Simulation summary

## Ni16Ti7SbO32 (P-43m)
DFT-HSE06 results
remark: the magnetic order is undecided
magnetic moment per atom: 0.6 μB per atom

## Cu2MgSiSe2S2 (C2, #5)
DFT-r2SCAN results
E_form: -0.7 eV atom⁻¹